Simulation summary

Cs$_{2}$TaOI$_{5}$ [I4mm] / GW (G0W0@HSE06) / computed E$_{g}$ 3.3 eV